Computed values

Li2 Nb4 O11 (space group C2/m)
functional: r²SCAN+rVV10
principal EFG component Vzz at the Li site: 0.144 ×10²¹ V/m²
quadrupole asymmetry parameter for lithium: 0.13
unsigned quadrupole coupling constant (QCC) of Li: 0.139 MHz
Li NQR frequency ν_NQR (highest line): 0.070 MHz

Ir2 Pt1 Zn8 (space group Cmmm)
functional: r2SCAN
interband imaginary permittivity ε″ at 3 eV: 9.5
interband imaginary permittivity ε″ at 5 eV: 7.3